Compound	Symmetry	Case	Theory	Remark	Formation energy E_f [eV]
HfZrW2C4	C2/m	neutral Zr_W defect, 32-atom supercell, elemental reference states	r²SCAN	-	-1.9
Ga8As3Sb5	Amm2	neutral Ga vacancy (site 2 of 6), 32-atom cell, from the pure elements	LDA	doubtful: it includes the strain energy of another functional's geometry	2.5
BaPt2Au3	P6/mmm	neutral Pt vacancy, 36-atom cell, from the pure elements	r²SCAN	-	0.2
CsGaP	Immm	neutral H_i defect, 30-atom supercell, elemental reference states	r²SCAN	-	-0.1
TaNb5Ir2	P-4m2	neutral Va_Nb defect (site 1 of 2), 32-atom supercell, elemental reference states	optB88-vdW	doubtful: it includes the strain energy of another functional's geometry	2.9
Pt2Au2Cu3	P-1	neutral Cu_Au defect, 28-atom supercell, elemental reference states	PET-OMAD-S (machine-learned potential)	-	-0.2
RbMnCl2Br	I4/mcm	neutral Rb vacancy, 40-atom cell, from the pure elements	r²SCAN	-	5.1
Rb2Li2ZrTe4	C2	neutral Zr-on-Li antisite (site 2 of 2), 36-atom cell, from the pure elements	HSE06	-	1.3
Hf3VC4	Pm-3m	neutral Va_V defect, 32-atom supercell, elemental reference states	HSE06	doubtful: it includes the strain energy of another functional's geometry	5.3
HfTiSi2O8	C222	neutral Va_O defect (site 2 of 3), 48-atom supercell, elemental reference states	PBEsol	doubtful: the cell isn't fully relaxed	5.7
LiBa4Ta3O12	Im-3m	neutral Va_Ba defect, 40-atom supercell, elemental reference states	r²SCAN	-	9.7
CsRbHgF6	P3m1	neutral F vacancy (3-fold site), 27-atom cell, from the pure elements	r²SCAN	doubtful: the cells may differ in a second way, such as a distortion that only some of them made, so their differences needn't come from the stated change	0.4
Mg5Pd	P4/mmm	neutral Mg-on-Pd antisite, 24-atom cell, Pd-rich	r2SCAN+SOC	doubtful: it includes the strain energy of another functional's geometry	2.1
BaFeCoP2	I-4m2	neutral Co-on-Fe antisite, 25-atom cell, from the pure elements	r²SCAN	-	-0.2
CsNaPtAs2	C2/c	neutral As vacancy, 30-atom cell, from the pure elements	SOGGA11	doubtful: it includes the strain energy of another functional's geometry	1.4
YPdGa2	Cmcm	neutral Y_Pd defect, 32-atom supercell, elemental reference states	r²SCAN	-	2.9
BaIrRhCu	R3m	neutral Cu vacancy, 32-atom cell, from the pure elements	r²SCAN	doubtful	1.0
Cu7Zn	Fm-3m	neutral C interstitial, 32-atom cell, Cu-rich	r²SCAN	-	2.6
Ta2MoGe2Si4	C2	neutral Va_Si defect (next to 2 Ge, 3 Mo, 3 Si and 2 Ta), 27-atom supercell, elemental reference states	HSE06	doubtful: it includes the strain energy of another functional's geometry	1.6
CaPd2GeSi	P4/nmm	neutral Va_Si defect, 40-atom supercell, elemental reference states	SG4	doubtful: it includes the strain energy of another functional's geometry	2.2
TiMoS2Te2	P-6m2	neutral Va_S defect, 24-atom supercell, elemental reference states	MACE-MPA-0 (machine-learned potential)	doubtful: it includes the strain energy of another functional's geometry	1.5
Ag2CuSnS4	I-4	neutral Sn_Ag defect (site 1 of 2), 32-atom supercell, elemental reference states	MACE-MPA-0 (machine-learned potential)	-	-0.9
Ga6Al2N7P	P3m1	neutral P_N defect (site 5 of 7), 48-atom supercell, elemental reference states	HSE06	doubtful: it includes the strain energy of another functional's geometry	2.1
In3Al4As7	Cm	neutral As vacancy (site 4 of 7), 42-atom cell, from the pure elements	r²SCAN	-	4.0